Computed values

Calculations on an O atom (of a hydroxyl; neighbours In at 2.13 Å (which has 5 O), In at 2.17 Å (6 O); H at 0.985 Å; 0.98 Å from the defect) at an O vacancy holding two H (charge 0; as one H on metal and a hydroxyl; the missing O was bonded to 3 In; nearest metals In at 2.0 Å, In at 2.1 Å, In at 2.3 Å, Zn at 3.0 Å and Zn at 3.2 Å) in amorphous form of InGaZnO₄ with LAK ΔSCF on r²SCAN geometries (remark: a learned potential made the glass; it may ionize in a larger cell; includes a lasting rearrangement of the glass) yield a core-electron binding energy shift ΔCEBE of O 1s from the O mean in the defect-free film of 1.23 eV.

With a collision-limit estimate on ωB97M(2)//PBE0-D3(BJ), we obtain for the gas-phase reaction RhCp(CO)(CNMe) → RhCp(CO) + CNMe (CNMe: methyl isocyanide) (remark: not checked against measurements; a ground state's spin is unsure) a log10 of an upper bound on the high-pressure rate constant in s⁻¹ at 200 °C of -9.2, a log10 of an upper bound on the high-pressure rate constant in s⁻¹ at 300 °C of -4.5 and a log10 of an upper bound on the high-pressure rate constant in s⁻¹ at 400 °C of -1.2.

With r²SCAN, we obtain for a Zn atom (bonded to 5 O; 3.97 Å from the defect) at interstitial H (charge -1; as a hydroxyl; nearest metals Zn at 2.4 Å, In at 2.6 Å, Zn at 2.6 Å, In at 2.7 Å and Zn at 2.9 Å) in amorphous In-Ga-Zn oxide (In:Ga:Zn = 5:1:3) (remark: not checked against measurements; a learned potential made the glass; it may ionize in a larger cell; metals trap two of the electrons, and in HSE06 such forms are almost never as stable as charge +1; includes a lasting rearrangement of the glass; without the cell's charged background, about 0.2 eV higher per unit of positive charge; with the core hole its sign may differ) an initial-state ΔBE(Zn 1s) vs. the Zn mean in the defect-free film of -0.62 eV and an initial-state ΔBE(Zn 1s) vs. the same atom without the defect of -0.20 eV.

Calculations on an O atom (bonded to N) of intact adsorbed N2O on clean Rh(111) (surface coverage 1.01 nm⁻²) with PBEsol ΔSCF on r²SCAN+rVV10 geometries (remark: at best metastable, as a reacted form is lower) yield an O 1s core-level binding energy relative to EF (calibrated against one experimental peak) of 530.73 eV.

Calculations on the etch step (*Ge)3GeH + HF(g) + HF(g) → (*Ge)3GeF + HF(g) + H2(g) (HF replacing H, with a second HF as the proton's relay) on Ge(111) with a monolayer of H (one on each outermost Ge atom) (periodic slab with a lateral area of 1.25 nm²) with r²SCAN+rVV10 yield a barrier ZPE correction (referenced to the adsorbed initial state) of -0.10 eV, a zero-point correction to the barrier measured from the separated reactants of 0.01 eV, an E_coads(with ZPE) − E_coads(without ZPE) for both molecules before reaction of 0.11 eV and a zero-point energy correction to the reaction energy from separated reactants to separated products of -0.12 eV.

Calculations on the gas-phase reaction Ru(C6H6) + C6H5OH → RuH(OC6H5)(C6H6) (second reactant: a molecular model of a phenolic hydroxyl; surface modeled: an oxidised carbon mask, or a resist) with PW6B95-D3(BJ)//ωB97X-D3(BJ) (ωB97X-V for some structures) (remark: not checked against measurements; another of the model's groups binds in the highest saddle, which may lie too low) yield an activation enthalpy at 298 K relative to the separated reactants on the triplet surface of 13.2 kJ/mol.

Calculations on the reaction Si3H8(g) + H* → SiH3* + Si2H6(g) (exchange with a surface group; the molecule's Si atom gives one of its own H atoms to the leaving group, and takes the surface's) at a surface Si atom on H-terminated Si(001)-(2×1) under +3.0% in-plane strain (2.51 nm² slab cell) with transition-state theory on HSE06-D3(BJ)//r²SCAN+rVV10 (remark: not checked against measurements) yield a base-10 logarithm of the per-site rate (s⁻¹, per free site) of barrier crossing from the gas at 1 Torr and 400 °C of -8.2, a base-10 logarithm of the per-site rate (s⁻¹, per free site) of barrier crossing from the gas at 1 Torr and 600 °C of -6.0, a base-10 logarithm of the per-site rate (s⁻¹, per free site) of barrier crossing from the gas at 1 Torr and 800 °C of -4.6, a base-10 logarithm of the per-site rate (s⁻¹, per free site) of barrier crossing from the gas at 1 Torr and 1000 °C of -3.6, a common logarithm of the rate constant in s⁻¹ for the adsorbed reactant to cross the barrier at 400 °C of -1.0 and a common logarithm of the rate constant in s⁻¹ for the adsorbed reactant to cross the barrier at 600 °C of 2.1.

With PBEsol on r²SCAN geometries, we obtain for magnesium interstitial in amorphous Ta₂O₅ (+2 charge state, average over supercells) (remark: not checked against measurements; a learned potential made the glass) an activation barrier for moving 10 Å from the ground-state site of 1.63 eV.

Calculations on a surface Al atom (bonded to 6 Ni and 4 Al, and to Cl of the adsorbate; level with the adsorbate-free surface's top heavy atom; one of 2 alike) beside reacted SOCl2 (split into OS (on Al and Ni) and 2 × Cl (on Al and Ni)) on bare NiAl (110) substrate (surface coverage 1.08 nm⁻²) with r²SCAN+rVV10 (remark: other products may be lower) yield a minimum Al–Ni bond length of 2.42 Å, a longest Al–Ni bond of 2.56 Å, a shortest Al-Al bond distance of 2.79 Å, a longest Al–Al bond of 2.97 Å and a surface–adsorbate Al–Cl bond length of 2.59 Å.

With PBEsol (partly with r²SCAN force constants) + T-matrix and Boltzmann transport, we obtain for a Ti dopant on an In site in indium arsenide (q = +1, defect density 1×10²⁰ cm⁻³, without phonon-carrier scattering) (remark: the same calculation in r2SCAN missed its lab check on dopants that give free carriers; the defect's scattering is probably a little low; the host's gap nearly or wholly closes in this functional) a suppression of the phonon thermal conductivity at room temperature of 39 % and a Δ(1/κ) at room temperature of 31 m K/kW.

Calculations on randomly placed Si atoms on Cu sites in copper [Fm3̄m, no. 225] (defect-to-lattice-site ratio 12.0:100) with GGA-PBEsol yield a g(EF), electronic density of states per atom at the Fermi level of 0.30 states/(eV atom).

Calculations on CuCl + CH₄ → CuH(CH₃)Cl (gas phase, oxidative addition) with transition-state theory with Eckart tunneling on CCSD(T)//ωB97X-D3(BJ) (remark: the same calculation in ωB97M-V missed its lab check on rates; a large T1 diagnostic; needs a change of spin, so may be far slower; may be far slower at low pressure; a path in another spin may be far faster; its basis overbinds saddles with such heavy atoms, so the barrier is probably too low) yield a log₁₀ k∞ at 100 °C (triplet PES, k∞ in cm³ molec⁻¹ s⁻¹) of -58.5, a log₁₀ k∞ at 200 °C (triplet PES, k∞ in cm³ molec⁻¹ s⁻¹) of -48.4, a log₁₀ k∞ at 300 °C (triplet PES, k∞ in cm³ molec⁻¹ s⁻¹) of -41.7 and a log₁₀ k∞ at 400 °C (triplet PES, k∞ in cm³ molec⁻¹ s⁻¹) of -36.9.

Calculations on Ti on Si's site in β-Si3N4 [P63/m] (charge -2, spin 1, about Cs symmetry, nucleus: Si with 4 N at 1.64 to 1.77 Å, 2.97 Å from the atom with the most spin, mean of 2 alike) with PBEsol on HSE06 geometries (remark: the isotropic part lacks core polarization) yield an isotropic part of the ²⁹Si hyperfine tensor of -10.1 MHz and an anisotropic ²⁹Si hyperfine constant b (A∥ = a + 2b) of -1.19 MHz.

Calculations on CH₃C adsorbed on the W (110) facet with rev-vdW-DF2 (remark: this method missed its lab check) yield a formation energy with CH₄(g) and H₂(g) as reference states of 0.43 eV.

Calculations on the polar Pca2₁ phase of Hf₀.₅Zr₀.₅O₂ with 12.5 cat.% C (at zero stress, single quasirandom Hf₁₄Zr₁₄C₄O₆₄ supercell without domain walls, tensor axes: 1 long axis, 3 along P (P = 0 in fluorite)) with r²SCAN (remark: not checked against measurements; functionals disagree widely) yield a piezoelectric modulus e33 of -0.38 C m⁻².

With r²SCAN with HSE06 band edges, we obtain for an As dopant on a F site in trigonal yttrium oxyfluoride (remark: the host's gap may be too narrow) an ε(+2/+1) − Ev of 3.02 eV, an Ec − ε(+2/+1) of 3.62 eV, an ε(+1/0) − Ev of 3.47 eV, an Ec − ε(+1/0) of 3.17 eV, an ε(0/-1) − Ev of 3.91 eV and an Ec − ε(0/-1) of 2.73 eV.

Calculations on the ionizing collision of an electron with a free GeH(NH₂)₃ molecule producing Ge(NH₂)₃ + H⁺ + 2e with CCSD(T)//ωB97X-D3(BJ) (remark: not checked against measurements) yield a thermochemical onset at 0 K of 17.11 eV.

Calculations on the reaction [C4H12NSi]* + Mo(C6H6)2 → [C4H12NSi]Mo(C6H6)* + C6H6 at a full inhibitor layer of bis(dimethylamino)dimethylsilane (bound by SiMe2(NMe2)2 + H* → SiC4H12N* + C2H7N; 2.1 per nm²) on amorphous SiO2 with 4.1 OH per nm² (1.45 nm² cell) with rev-vdW-DF2//r²SCAN+rVV10 (remark: not checked against measurements; a structure isn't fully relaxed; from a constrained structure, not a true saddle; one patch of a glass that a learned potential made; the slab has a lower form) yield an apparent barrier (transition state vs. separated reactants) of 1.21 eV.

Calculations on aluminum- and gallium-doped Pca2_1 ZrO₂ with the two dopants on 3.12% and 3.12% of the cation sites respectively and 1.56% of the O sites vacant for charge compensation (all stresses relaxed to zero, one SQS model Zr₃₀AlGaO₆₃, homogeneous (not domain-wall) switching with polar and spacer layers swapped) with r²SCAN+rVV10 yield a transition-state cell volume normalised by the number of cation sites of 33.81 Å^3 and a calculated Eg (at the transition state) of 3.99 eV.

Calculations on aluminum and silicon co-doped monoclinic HfO₂ (P21/c) on 6.25% and 3.12% of cation sites respectively, with 1.56% of O sites vacant for charge compensation (no applied stress, one SQS realization with cell contents Hf₂₉Al₂SiO₆₃) with r²SCAN (remark: not checked against measurements) yield an energy difference from the polar Pca2_1 phase, E − E(Pca2_1) of -51.4 meV per formula unit.

With GGA-PBEsol, we obtain for molybdenum disilicide [I4/mmm, no. 139] (C11b structure, uniaxial compression along [100], all other stress components relaxed) a compressive Cauchy stress at a compressive strain of 0.8% of 3.01 GPa, a compressive Cauchy stress at a compressive strain of 2% of 7.67 GPa, a compressive Cauchy stress at a compressive strain of 4% of 15.8 GPa, a compressive Cauchy stress at a compressive strain of 6% of 24.4 GPa, a compressive Cauchy stress at a compressive strain of 8% of 32.8 GPa and a compressive Cauchy stress at a compressive strain of 10% of 40.7 GPa.

Calculations on wurtzite AlN with In on 12.5% of the cation sites and Gd on 12.5% of the cation sites (stress-free, one quasi-random Al36In6Gd6N48 cell) with HSE06 (remark: this method missed its lab check; 4f levels left out) yield a calculated Eg (counting any defect levels) of 3.81 eV.

Calculations on the reaction Sn(acac)2* + 2 F* → Sn vacancy + SnF2(acac)2(g) at a top Sn atom (originally bonded to 6 F) on (001) SnF₄ (lateral cell area of 1.65 nm²) with RPBE//r²SCAN+rVV10 (remark: not checked against measurements) yield a desorption energy (E_des) of the etch product of 0.81 eV.

With r²SCAN+rVV10, we obtain for the reaction O-[C3H9Si]* + MoCl5 → O-MoCl4* + [C3H9Si]Cl at a full inhibitor layer of (dimethylamino)trimethylsilane (bound by SiMe3(NMe2) + H* → SiC3H9* + C2H7N; 2.5 per nm²), less one molecule per cell, on disordered RuO2 layer on Ru(0001), with 3.8 OH per nm² (a model of ruthenium's native oxide) (1.57 nm² cell) (remark: not checked against measurements; a surface atom is drawn up, over an unknown barrier; its electronic state is in doubt; one patch of a glass that a learned potential made; other bonds change too) a reaction energy with the products still adsorbed, referenced to the separated reactants of -0.78 eV.